Simulation summary

According to r2SCAN meta-GGA, a Na_Nb center in L12 NbRh3 (25% Na) has a density of electronic states g(E) within roughly 0.4 eV on either side of the Fermi level of 0.807 states/eV per atom.
As measured, Np3As4 (I-43d) has an ordered moment of 1.74 μB (Th3P4 type, for Np). At the AM05 level, Th3P4-type Np3As4 shows a density of electronic states g(E) within roughly 0.4 eV on either side of the Fermi level of 2.553 states/eV per atom, a DOS spin polarization near E_F of 88.13 % and a maximum local spin moment of 3.098 μB.
At the r2SCAN+rVV10 level, a C_i (q = 0) center in Sr2CuNi3Sb4 (space group P-4m2) (30-atom cell) shows a density of electronic states g(E) within roughly 0.4 eV on either side of the Fermi level of 0.434 states/eV per atom.
At the HSE06 hybrid DFT level, a W_Ta center in Ta4FeP (space group P4/mcc) (1 in 16) shows a density of electronic states g(E) within roughly 0.4 eV on either side of the Fermi level of 0.492 states/eV per atom.
At the optB86b-vdW level, a V_Cu (q = 0) center in Nb2CuC MAX phase (32-atom cell) shows a density of electronic states g(E) within roughly 0.4 eV on either side of the Fermi level of 0.681 states/eV per atom.
According to MN12-SX, Mg7Au (space group Fm-3m) (remark: doubtful) has a density of electronic states g(E) within roughly 0.4 eV on either side of the Fermi level of 0.384 states/eV per atom.
At the r2SCAN meta-GGA level, a Nb_W (q = 0) center in NbW2Mo8 (space group C2/m) (33-atom cell) shows a density of electronic states g(E) within roughly 0.4 eV on either side of the Fermi level of 0.504 states/eV per atom.
At the r2SCAN meta-GGA level, a V_Rh (q = 0) center (site 1 of 4) in Y3Rh8Ga (space group Cm) (36-atom cell) shows a density of electronic states g(E) within roughly 0.4 eV on either side of the Fermi level of 0.817 states/eV per atom.
According to DFT (PBEsol), Ir3Co5 (space group I4/mmm) has a density of electronic states g(E) within roughly 0.4 eV on either side of the Fermi level of 1.387 states/eV per atom, a DOS spin polarization near E_F of -10.56 % and a maximum local spin moment of 1.662 μB.
According to r2SCAN meta-GGA, a Sr_Ir center in A15 Mo3Ir (1 in 8) has a density of electronic states g(E) within roughly 0.4 eV on either side of the Fermi level of 1.044 states/eV per atom.
At the r2SCAN meta-GGA level, Ti2V2Si3 (space group C2/m) shows a density of electronic states g(E) within roughly 0.4 eV on either side of the Fermi level of 0.591 states/eV per atom.
According to WC, Fe substituting for Ni (site 2 of 3) in NiAl (space group P3m1) (16.7% Fe) has a density of electronic states g(E) within roughly 0.4 eV on either side of the Fermi level of 0.651 states/eV per atom, a DOS spin polarization near E_F of -15.11 %, a net μ_spin per cell of 2.667 μB and a maximum local spin moment of 2.390 μB.